According to ωB97M-V//PBE0-D3(BJ), the gas-phase reaction Fe(iPrCp)2 → Fe(iPrCp) + iPrCp (remark: not checked against measurements; unsure, as CCSD(T) disagrees; a ground state's spin is unsure) has a BDE at 298 K of 427.9 kJ/mol, a reaction free energy at 298 K and 1 bar of 349 kJ/mol, a reaction free energy at 500 K and 1 bar of 294 kJ/mol and a reaction free energy at 700 K and 1 bar of 239 kJ/mol.
At the HSE06 on r2SCAN geometries level, an O atom (bonded to 3 In; 2.75 Å from the defect) at an O vacancy holding one H (charge +1; as H on metal; the missing O was bonded to 1 In and 3 Ga; nearest metals Ga at 2.0 Å, Ga at 2.3 Å, Ga at 2.4 Å, In at 2.5 Å and Ga at 3.7 Å) in amorphous InGaZnO4 (remark: such values missed their lab check; a learned potential made the glass) shows a ¹⁷O quadrupolar coupling constant C_Q of 4.69 MHz.